First-principles data

Q: What does ωB97M-V/SMD//B3LYP-D4 give for the cleavage of the Si–C bond in Si(OH)<sub>3</sub>-CH<sub>2</sub>SiH<sub>3</sub> (model cluster for SiC or SiCO) by aqueous OH⁻ (6 additional explicit H₂O, etchant at 1 mol L⁻¹, associative reaction path) (remark: this method missed its lab check; B3LYP-D4 and ωB97M-V disagree, so the saddle may be misplaced)?
A: The ΔE‡_elec(gas) contribution to ΔG‡ (25 °C) is 78.1 kJ/mol, the solvation contribution to the Gibbs free energy of activation (implicit solvent, 25 °C) is 29.8 kJ/mol, the contribution of the zero-point energy change to the free energy of activation at 25 °C is -2.4 kJ/mol, the thermal contribution to the activation enthalpy (excluding zero-point energy) at 25 °C is -2.3 kJ/mol and the −TΔS‡ at 25 °C is 7.4 kJ/mol.

Task: estimate the ωB97M-V/SMD//B3LYP-D4 result for the aqueous cleavage of the Zn-O bond of Zn(OH)(H2O)2-OZn(OH)(H2O)2 (a cluster model of an oxide of In, Ga, Zn or Sn, such as IGZO or ITO) by Cl⁻ (3 further explicit waters, etchant at 1 mol/L, a path on which the metal first binds the new group) (remark: this method missed its lab check; the metal has fewer neighbors than in many solids, so may react far more easily than its film; the metal may hold too few waters; ωB97M-V's barriers on metals are below measured ones; forms with a further bridge, which can be much lower, were left out).
Answer: ΔE‡_elec(gas) contribution to ΔG‡ (25 °C) 26.9 kJ/mol, solvation contribution to the Gibbs free energy of activation (implicit solvent, 25 °C) 10.9 kJ/mol, contribution of the zero-point energy change to the free energy of activation at 25 °C -3.6 kJ/mol, thermal contribution to the activation enthalpy (excluding zero-point energy) at 25 °C -2.5 kJ/mol and −TΔS‡ at 25 °C 5.0 kJ/mol

Task: estimate the ωB97M-V/SMD//B3LYP-D4 result for the aqueous cleavage of the Si-Si bond of SiH2(OH)-SiH2BH3⁻ (a cluster model of boron-doped silicon) by HF2⁻ (3 further explicit waters, etchant at 1 mol/L, associative path) (remark: this method missed its lab check; continuum solvation is poor at so high a charge).
Answer: ΔE‡_elec(gas) contribution to ΔG‡ (25 °C) 304.7 kJ/mol, solvation contribution to the Gibbs free energy of activation (implicit solvent, 25 °C) -232.5 kJ/mol, contribution of the zero-point energy change to the free energy of activation at 25 °C 3.5 kJ/mol, thermal contribution to the activation enthalpy (excluding zero-point energy) at 25 °C -4.1 kJ/mol and −TΔS‡ at 25 °C 61.6 kJ/mol

Task: estimate the ωB97M-V/SMD//B3LYP-D4 result for the aqueous cleavage of the Si-O bond of SiH-O at a corner of the cage Si4O6, whose other corners bear H (a cluster model of hydrogen silsesquioxane) by OH⁻ (3 additional explicit H₂O, etchant at 1 mol L⁻¹, associative reaction path) (remark: this method missed its lab check; rough, as its top isn't a saddle).
Answer: ΔE‡_elec(gas) contribution to ΔG‡ (25 °C) -31.7 kJ/mol, solvation contribution to the Gibbs free energy of activation (implicit solvent, 25 °C) 10.1 kJ/mol, contribution of the zero-point energy change to the free energy of activation at 25 °C 8.3 kJ/mol, thermal contribution to the activation enthalpy (excluding zero-point energy) at 25 °C -1.5 kJ/mol and −TΔS‡ at 25 °C 58.2 kJ/mol

Q: What does ωB97M-V/SMD//B3LYP-D4 give for the reaction in water in which ethaneperoxoic acid oxidizes the germanium cluster model GeH(GeH<sub>3</sub>)<sub>2</sub>-H at its Ge–H bond (microsolvated by 3 additional waters, 1 mol/L etchant, concerted oxidation) (remark: this method missed its lab check; B3LYP-D4 and ωB97M-V disagree, so the saddle may be misplaced; probably too high, as this functional overestimates saddles with a long O-O bond; ωB97M-V's barriers for Ge and SiGe are far above those from measured etch rates)?
A: The ΔE‡_elec(gas) contribution to ΔG‡ (25 °C) is 92.9 kJ/mol, the solvation contribution to the Gibbs free energy of activation (implicit solvent, 25 °C) is -14.7 kJ/mol, the contribution of the zero-point energy change to the free energy of activation at 25 °C is -4.1 kJ/mol, the thermal contribution to the activation enthalpy (excluding zero-point energy) at 25 °C is 2.8 kJ/mol and the −TΔS‡ at 25 °C is 47.9 kJ/mol.

Q: What does ωB97M-V/SMD//B3LYP-D4 give for the silicon nitride wet-etch step in which aqueous H<sub>3</sub>O⁺ breaks the Si-N bond of the model cluster Si(OH)<sub>3</sub>-NH<sub>2</sub> by acid hydrolysis (2 additional explicit H₂O, etchant at 1 mol L⁻¹, associative reaction path) (remark: this method missed its lab check; ωB97M-V's Si-N barriers are far below those from measured etch rates)?
A: The ΔE‡_elec(gas) contribution to ΔG‡ (25 °C) is 42.0 kJ/mol, the solvation contribution to the Gibbs free energy of activation (implicit solvent, 25 °C) is 2.3 kJ/mol, the contribution of the zero-point energy change to the free energy of activation at 25 °C is -10.8 kJ/mol, the thermal contribution to the activation enthalpy (excluding zero-point energy) at 25 °C is -1.2 kJ/mol and the −TΔS‡ at 25 °C is -0.1 kJ/mol.

Task: estimate the ωB97M-V/SMD//B3LYP-D4 result for the aqueous reaction in which water, with the aid of HF, breaks the Si-F bond on post-halogen-etch silicon (modeled as the cluster Si(SiH<sub>3</sub>)<sub>3</sub>-F) (3 additional explicit H₂O, etchant at 1 mol L⁻¹, associative reaction path) (remark: this method missed its lab check).
Answer: ΔE‡_elec(gas) contribution to ΔG‡ (25 °C) 47.9 kJ/mol, solvation contribution to the Gibbs free energy of activation (implicit solvent, 25 °C) -35.9 kJ/mol, contribution of the zero-point energy change to the free energy of activation at 25 °C -0.6 kJ/mol, thermal contribution to the activation enthalpy (excluding zero-point energy) at 25 °C -1.3 kJ/mol and −TΔS‡ at 25 °C 58.1 kJ/mol

Task: estimate the ωB97M-V/SMD//B3LYP-D4 result for the aqueous cleavage of the Si-N bond of Si(NH2)3-N(SiH3)2 (a cluster model of silicon nitride) by acetic acid (3 further explicit waters, etchant at 1 mol/L, associative path) (remark: this method missed its lab check; probably overstates the barrier, as another protonated group would leave first; ωB97M-V's Si-N barriers are far below those from measured etch rates).
Answer: ΔE‡_elec(gas) contribution to ΔG‡ (25 °C) 69.9 kJ/mol, solvation contribution to the Gibbs free energy of activation (implicit solvent, 25 °C) 37.9 kJ/mol, contribution of the zero-point energy change to the free energy of activation at 25 °C -5.9 kJ/mol, thermal contribution to the activation enthalpy (excluding zero-point energy) at 25 °C -1.3 kJ/mol and −TΔS‡ at 25 °C 3.6 kJ/mol

Q: What does ωB97M-V/SMD//B3LYP-D4 give for aqueous-phase silicon–nitrogen bond hydrolysis assisted by H<sub>2</sub>SO<sub>4</sub> in silicon nitride modeled as the Si(OH)<sub>3</sub>-N(SiH<sub>3</sub>)<sub>2</sub> cluster (3 additional explicit water molecules, 1 M preassociated etchant, associative pathway) (remark: this method missed its lab check; ωB97M-V's Si-N barriers are far below those from measured etch rates)?
A: The ΔE‡_elec(gas) contribution to ΔG‡ (25 °C) is -70.3 kJ/mol, the solvation contribution to the Gibbs free energy of activation (implicit solvent, 25 °C) is 50.6 kJ/mol, the contribution of the zero-point energy change to the free energy of activation at 25 °C is 10.4 kJ/mol, the thermal contribution to the activation enthalpy (excluding zero-point energy) at 25 °C is -0.8 kJ/mol and the −TΔS‡ at 25 °C is 58.5 kJ/mol.

Task: estimate the ωB97M-V/SMD//B3LYP-D4 result for the cleavage of the Si–N bond of the silicon nitride cluster model Si(OH)<sub>3</sub>-N(SiH<sub>3</sub>)<sub>2</sub> by HF in aqueous solution (3 additional explicit H₂O, etchant at 1 mol L⁻¹, associative reaction path) (remark: this method missed its lab check; ωB97M-V's Si-N barriers are far below those from measured etch rates).
Answer: ΔE‡_elec(gas) contribution to ΔG‡ (25 °C) -29.4 kJ/mol, solvation contribution to the Gibbs free energy of activation (implicit solvent, 25 °C) 20.5 kJ/mol, contribution of the zero-point energy change to the free energy of activation at 25 °C 11.2 kJ/mol, thermal contribution to the activation enthalpy (excluding zero-point energy) at 25 °C -5.4 kJ/mol and −TΔS‡ at 25 °C 65.1 kJ/mol

Q: What does ωB97M-V/SMD//B3LYP-D4 give for the cleavage of the Ta-N bond by aqueous F⁻ in the TaO(OH)<sub>2</sub>-NHTaO(OH)<sub>2</sub> cluster model of an oxidized Ta nitride surface (with 3 extra explicit water molecules and 1 M etchant, route where the new group first attaches to the metal) (remark: this method missed its lab check; the metal has fewer neighbors than in many solids, so may react far more easily than its film; the metal may hold too few waters; ωB97M-V's barriers on metals are below measured ones; forms with a further bridge, which can be much lower, were left out)?
A: The ΔE‡_elec(gas) contribution to ΔG‡ (25 °C) is 60.8 kJ/mol, the solvation contribution to the Gibbs free energy of activation (implicit solvent, 25 °C) is -10.9 kJ/mol, the contribution of the zero-point energy change to the free energy of activation at 25 °C is -1.6 kJ/mol, the thermal contribution to the activation enthalpy (excluding zero-point energy) at 25 °C is -2.0 kJ/mol and the −TΔS‡ at 25 °C is 3.4 kJ/mol.

Task: estimate the ωB97M-V/SMD//B3LYP-D4 result for the aqueous cleavage of the Ti-N bond of Ti(OOH)(OH)2-NHTi(OH)3 (a cluster model of titanium nitride in peroxide) by F⁻ (with 3 extra explicit water molecules and 1 M etchant, route where the new group first attaches to the metal) (remark: this method missed its lab check; the metal has fewer neighbors than in many solids, so may react far more easily than its film; the metal may hold too few waters; ωB97M-V's barriers on metals are below measured ones; forms with a further bridge, which can be much lower, were left out).
Answer: ΔE‡_elec(gas) contribution to ΔG‡ (25 °C) -168.2 kJ/mol, solvation contribution to the Gibbs free energy of activation (implicit solvent, 25 °C) 96.5 kJ/mol, contribution of the zero-point energy change to the free energy of activation at 25 °C 32.7 kJ/mol, thermal contribution to the activation enthalpy (excluding zero-point energy) at 25 °C -12.1 kJ/mol and −TΔS‡ at 25 °C 84.2 kJ/mol